DFT results

At the rev-vdW-DF2 level, the band of the Si-O stretch of O bonded to Hf and Si (mixed with the Hf-O stretch of O bonded to Hf and Si; one mode per cell) at the reacting site before the step Hf-O-H* + SiMe3(NMe2) → Hf-O-SiMe3* + HNMe2 (earlier: HfCl4 binds at O-H and loses Cl as HCl, then H2O replaces the grafted group's Cl with OH, releasing HCl (three times)) on α-cristobalite SiO2(101) slab bearing 4.9 single silanols (≡Si-OH) per square nanometer of surface (1.6 nm² cell) shows an average interatomic distance in the bonds that stretch of 1.621 angstrom.